{"formula": "SrPtIn (001)", "sg": "P2₁3, No. 198", "case": "14.0 Å film", "xc": "HISS", "remark": "doubtful: it includes the strain energy of another functional's geometry", "surface energy γ [J m-2]": 0.79}
{"formula": "V4W3Mn", "sg": "P4/mmm", "case": "(110) surface, 4.2 Å film", "xc": "PBEsol", "surface energy γ [J m-2]": 3.22}
{"formula": "Ra₂SrPo₃ (10-10)", "sg": "P-3m1, No. 164", "case": "13.1 Å film", "xc": "TM", "remark": "doubtful: it includes the strain energy of another functional's geometry", "surface energy γ [J m-2]": 0.70}
{"formula": "Pt₂Ga₂Al (10-10)", "sg": "P-3m1, No. 164", "case": "11.0 Å film", "xc": "r2SCAN+SOC", "remark": "doubtful: it includes the strain energy of another functional's geometry", "surface energy γ [J m-2]": 1.63}